Computed values

cubic Li2AgBi (space group F-43m, No. 216) by r²SCAN+rVV10 -> ΔHf -0.38 eV per atom
trigonal Ta2CTe2 (space group P-3m1, No. 164) by DFT (PBE) -> ΔHf -0.48 eV per atom
orthorhombic Na4LiFeF8 (space group Cmmm, No. 65) by r²SCAN+U -> ΔHf -2.91 eV per atom
rhombohedral RbTlFe2O4 (space group R-3, No. 148) by r²SCAN+U -> ΔHf -1.56 eV per atom
antifluorite K2O (space group Fm-3m) by r²SCAN+rVV10 -> ΔHf -1.22 eV per atom [experiment: formation enthalpy -1.25 eV/atom (cubic)]
tetragonal Tl2HgSiSe4 (space group I-42m, No. 121) by r²SCAN+rVV10 -> ΔHf -0.47 eV per atom
trigonal NaCaYF6 (space group P3, No. 143) by HSE06 hybrid DFT -> ΔHf -3.93 eV per atom
CrNbO4 (space group Cmmm) by r2SCAN meta-GGA -> ΔHf -2.68 eV per atom
hexagonal RuRh2B3 (space group P63/mmc, No. 194) by r2SCAN meta-GGA -> ΔHf -0.37 eV per atom
hexagonal Zr5CuP3 (space group P63/mcm, No. 193) by r2SCAN meta-GGA -> ΔHf -1.05 eV per atom
Y2MgF8 (space group C2/m) by r2SCAN meta-GGA -> ΔHf -4.27 eV per atom
Ba3Rh4Ge4 (space group I-43m) by DFT (PBE) -> ΔHf -0.64 eV per atom